{"formula": "pseudomorphic Zn/W(110)", "case": "1 ML", "xc": "r2SCAN+rVV10", "work function (WF) [eV]": 4.52, "min. distance, first deposited layer to substrate tungsten atoms [Å]": 2.67, "mean Bader charge per first-layer atom [e]": -0.06, "surface-layer spin moment per atom, magnitude, from Hirshfeld analysis [μ_B]": 0.00}
{"formula": "amorphous Ga-Zn mixed oxide with a molar Ga-to-Zn ratio of 1:5", "case": "O atom (bonded to 5 Zn; 3.81 Å from the defect) at an O vacancy (charge +2; the missing O was bonded to 1 Ga and 2 Zn; nearest metals Zn at 2.0 Å, Ga at 2.0 Å, Zn at 2.5 Å, Zn at 3.2 Å and Ga at 3.2 Å)", "xc": "r2SCAN", "remark": "such values missed their lab check; a learned potential made the glass", "C_Q (e²qQ/h) of ¹⁷O [MHz]": -1.03, "asymmetry η_Q of the quadrupole coupling tensor": 0.87}
{"formula": "the gas-phase dissociation TeH(OSiMe3) → Te(OSiMe3) + H", "xc": "CCSD(T)//ωB97X-D3(BJ)", "remark": "not checked against measurements", "0 K bond dissociation energy [eV]": 2.60}
{"formula": "cubic Y2O3", "sg": "Ia-3", "case": "Ge on Y's site next to N on O's site, charge +4, C1 symmetry, local vibrational mode: the 3rd highest of 4 found about its light atoms", "xc": "PBEsol at r2SCAN's lattice", "remark": "its lab check passed, but had no case like this", "ν_harm [1/cm]": 655}
{"formula": "cubic AlSc", "sg": "Pm-3m", "case": "Cl bound to the Al vacancy", "xc": "r2SCAN", "remark": "not checked against measurements", "base-10 logarithm of the number of vacancies per host atom needed to bind half of the chlorine atoms at 100 °C": -29.2, "base-10 logarithm of the number of vacancies per host atom needed to bind half of the chlorine atoms at 400 °C": -16.6, "base-10 logarithm of the number of vacancies per host atom needed to bind half of the chlorine atoms at 800 °C": -10.7}
{"formula": "pristine monoclinic HfO2(-111)", "case": "intact adsorbed Hf(NMe2)4, adsorption density 0.76 nm⁻²", "xc": "r2SCAN on r2SCAN+rVV10 geometries", "ΔVL on adsorption with respect to the adsorbate-free substrate [eV]": -0.53}
{"formula": "gaseous TaOCl⁺", "case": "doublet, cation of: chlorooxotantalum", "xc": "ωB97X-D3(BJ)", "zero point energy (ZPE) [eV]": 0.112}
{"formula": "beta-Si3N4", "sg": "P63/m", "case": "interstitial Au, in its lowest form at each charge", "xc": "DD-r2SCAN", "remark": "the supercell may bias an open shell's anisotropy; not checked against measurements", "lowest principal value of the force dipole tensor at defect charge q = 0 (positive when it dilates the crystal) [eV]": 4.6, "intermediate eigenvalue of the elastic dipole tensor in charge state 0 (positive for lattice expansion) [eV]": 11.0, "elastic dipole tensor, max. principal value (q = 0, > 0 for expansion) [eV]": 11.0}
{"formula": "gas-phase formation of SiH3SiHCl2 and H2 from SiH2Cl2 and SiH4 by silylation", "xc": "ωB97X-D3(BJ)", "ΔS‡(298 K, 1 bar) relative to separated reactants on the singlet surface [J/(mol K)]": -133.1, "vibrational zero-point component of Δ‡H on the singlet PES referenced to the separated reactants [kJ mol⁻¹]": 1.0}
{"formula": "amorphous Ga2O3", "case": "Ga atom (bonded to 5 O at 1.85 to 2.02 Å), defect-free, quenched sample 3", "xc": "HSE06 on r2SCAN geometries", "remark": "such values missed their lab check; a learned potential made the glass", "⁷¹Ga quadrupolar coupling constant C_Q [MHz]": -20.4}
{"formula": "wurtzite GaN with Zn on 25% of the cation sites and Ti on 25% of the cation sites", "case": "stress-free, one quasi-random Ga24Zn12Ti12N48 cell, single domain", "xc": "r2SCAN+rVV10", "remark": "not checked against measurements", "piezoelectric coefficient e33 [C/m2]": 1.05, "piezoelectric coefficient e31 [C/m2]": -0.39, "piezoelectric coefficient e15 [C/m2]": -0.21, "e31,f [C/m2]": -0.82}
{"formula": "isolated slab with 6 metal-atom layers built from bulk non-polar Pbcn ZrO2 in the (100) orientation", "case": "orientation given for a 5.0 × 5.6 × 5.2 Å bulk cell, each surface carrying 1 adsorbed H2O per 29 Å²", "xc": "PBEsol on r2SCAN+rVV10 geometries", "remark": "not checked against measurements", "energy of the uncleaved crystal above the bulk monoclinic phase (space group P21/c) [meV per cation]": 159.5}